First-principles data

DFT-r2SCAN predicts that a Ga atom (bonded to 4 O; 2.39 Å from the defect) at an O vacancy (charge +2; the missing O was bonded to 3 Ga and 1 Zn; nearest metals Ga at 1.9 Å, Zn at 2.4 Å, Ga at 2.4 Å, Ga at 2.5 Å and Ga at 3.2 Å) in amorphous gallium zinc oxide with an atomic Ga:Zn ratio of 5:1 (remark: not checked against measurements; a learned potential made the glass; without the cell's charged background, about 0.2 eV higher per unit of positive charge; with the core hole its sign may differ) has a Ga 1s binding energy shift in the initial-state approximation, relative to the Ga mean in the pristine film of 0.43 eV and a Ga 1s binding energy shift without final-state effects, relative to the same atom in the absence of the defect of 0.08 eV.

HSE06 ΔSCF on r²SCAN geometries gives a substitutional O impurity at the F site in CaF2 (calcium difluoride) (space group Fm-3m) (charge -1, atom: Ca with 1 O at 2.22 Å and 7 F at 2.38 to 2.49 Å, 2.2 Å from the defect) (remark: such values missed their lab check, which had only other elements) a Ca 2p binding energy shift with respect to the pristine bulk of -1.54 eV.

a collision-limit estimate on ωB97M(2)//PBE0-D3(BJ) predicts that the gas-phase reaction W(CO)5(CNMe) → W(CO)5 + CNMe (CNMe: methyl isocyanide) (remark: not checked against measurements) has an upper bound on log10(k∞/s⁻¹) at 200 °C of -5.7, an upper bound on log10(k∞/s⁻¹) at 300 °C of -1.5 and an upper bound on log10(k∞/s⁻¹) at 400 °C of 1.5.

HSE06-D3(BJ)//r²SCAN+rVV10 predicts that the reaction [C6H4N3]* + Ru(EtCp)2 → EtCp* + [C6H4N3]Ru(EtCp) (Ru(EtCp)2 = bis(ethylcyclopentadienyl)ruthenium) at a full inhibitor layer of benzotriazole (bound by benzotriazole + OH* → C6H4N3* + H2O; 2.1 per nm²), less one molecule per cell, on amorphous SiO2 surface with an OH density of 4.1 nm⁻² (surface cell area 1.45 nm²) (remark: not checked against measurements; from a constrained structure, not a true saddle; one patch of a glass that a learned potential made; the reference layer relaxed to a lower form; the slab has a lower form) has an ETS relative to the separated reactants of 1.88 eV and an activation barrier relative to the adsorbed state of 2.82 eV.

r²SCAN+rVV10 gives perovskite SrTiO3 ((110) film at 0% biaxial strain, space group R3c, pseudocubic axes a ≤ b) (remark: not checked against measurements; functionals disagree on how polar it is; its symmetry isn't settled; omits the quantum motion that keeps real SrTiO3 non-polar) an avg. Ti polar shift ∥ a of 0.034 Å, a site-averaged Ti polar displacement δb of 0.035 Å and an average polar displacement of Ti along c of 0.032 Å.

optB88-vdW//r²SCAN+rVV10 predicts that the reaction MoCl5 → MoCl4* + Cl* at a full inhibitor layer of 3-hexyne (bound by hexyne → C6H9* + ½ H2; 3.3 per nm²), less one molecule per cell, on bare Mo(110) surface (surface cell area 1.54 nm²) (remark: not checked against measurements; an unconfirmed saddle) has an ETS relative to the separated reactants of -4.12 eV and an activation barrier relative to the adsorbed state of 0.34 eV.

transition-state theory on HSE06-D3(BJ)//r²SCAN+rVV10 gives the reaction H* + H* → H2(g) (recombinative desorption) at neighbouring atoms of two dimers in one row (Si-H and Si-H) on H-passivated Si(001)-(2×1) with one Sn atom immediately below the reaction site (2.36 nm² supercell) (remark: r2SCAN+rVV10 missed its lab check on barriers) a log10 of the rate constant in s⁻¹ at 400 °C of -2.2, a log10 of the rate constant in s⁻¹ at 600 °C of 1.7, a log10 of the rate constant in s⁻¹ at 800 °C of 4.2 and a log10 of the rate constant in s⁻¹ at 1000 °C of 5.9.

PBEsol (partly with r²SCAN force constants) + T-matrix and Boltzmann transport predicts that a Ga substitutional in diamond-cubic germanium (space group Fd-3m) (defects of charge -1 at 1×10²⁰ cm⁻³, 300 K, single-mode relaxation time approximation, no scattering by free electrons or holes) (remark: the same calculation in r2SCAN missed its lab check on dopants that give free carriers; the host's gap nearly or wholly closes in this functional) has a vibrational frequency below which modes carry 50% of the phonon heat flux of 1.3 THz and a Λph at 50% cumulative κph of 460 nm.

RPBE predicts that the Σ5 (310)[001] symmetric tilt grain boundary in C11b WSi2 (remark: not checked against measurements) has a grain-boundary energy, γGB of 1.318 J/m^2.

DFT-r2SCAN predicts that wurtzite AlN with Gd on 16.7% of the cation sites ((0001) film at +3% biaxial strain, one quasi-random Al40Gd8N48 cell, uniform polarization reversal through the layered hexagonal structure) (remark: the same calculation in r2SCAN+rVV10 missed its lab check; real films switch at far lower fields) has a theoretical intrinsic coercivity from the steepest slope of the polarization-reversal path, forward of 24.1 MV/cm and an intrinsic Ec from the steepest slope of the path (backward) of 23.9 MV/cm.

r²SCAN+rVV10 gives a shorted capacitor of polar (Pca21) ZrO2 (001) between W(110) electrodes (6 cation planes thick, bcc W strained to fit the film, abrupt single-domain model, polarization counted from cubic fluorite, planes counted from the interface that the polarization points away from) (remark: not checked against measurements) a local cation–anion polar displacement normal to the interface at cation plane 2 of 0.29 Å, a local cation–anion polar displacement normal to the interface at cation plane 3 of 0.31 Å, a local cation–anion polar displacement normal to the interface at cation plane 4 of 0.31 Å and a local cation–anion polar displacement normal to the interface at cation plane 5 of 0.31 Å.

ωB97M-V/SMD//B3LYP-D4 gives the first transition state in the aqueous cleavage of the Si-Si bond of SiH2(SiH3)-SiH3 (a cluster model of silicon) by HO2⁻ (keeping its O-O bond) (3 further explicit waters, etchant at 1 mol/L, associative path; at this point: Si-O forms) a Wiberg bond index of the Si–Si bond to the leaving group of 1, a q_IAO(central Si) of 0.27 e, an IAO-derived partial atomic charge on the Si being displaced of 0.39 e and a forming-bond Si–O Wiberg index of 0.15.

LAK on r²SCAN geometries gives F-doped SnO2 (P42/mnm, 3.12% of O sites substituted, 1.7×10²¹ cm⁻³) (non-SOC calculation, ordered array of neutral impurities, host at its undoped r2SCAN lattice constants) (remark: not checked against measurements) a scattering potential of the dopant for conduction electrons (product of cell volume and r.m.s. matrix element, wave vector change 0.82 Å⁻¹, 1.90 eV from the band edge) of 38 eV Å³.

HSE06 (partly with r²SCAN force constants) + T-matrix predicts that a substitutional Mo impurity at the B site in c-boron monoarsenide (q = -1) (remark: not checked against measurements; from a small supercell, whose images affect the defect strongly) has a ν_res for phonon scattering of 3.0 THz.

ωB97M-V//ωB97X-D3(BJ) gives the gas-phase DEA reaction CrOF4 + e⁻ → CrF4⁻ + O (remark: not checked against measurements; far from the other functionals) a thermochemical threshold Eth(0 K) of -2.40 eV.

ωB97M-V/SMD//B3LYP-D4 predicts that the aqueous cleavage of the Si-O bond of SiF-O at a corner of the cage Si4O6, whose other corners bear H (a cluster model of SiO2) by OH⁻ (3 additional explicit water molecules, 1 M etchant, associative mechanism) (remark: this method missed its lab check) has a Gibbs free energy of association of the separated reactants into the reactant complex at 25 °C of 37.3 kJ/mol, a ΔG at 25 °C from the separated reactants to the first transition state (Si–O bond formation with hydrogen transfer) of 38.7 kJ/mol, a free energy of the adduct intermediate relative to the isolated reactants at 25 °C of -70.0 kJ/mol, a G(TS2) − G(separated reactants) for the Si–O bond-breaking step at 25 °C of -64.2 kJ/mol and a G(product complex) − G(separated reactants) at 25 °C of -124.7 kJ/mol.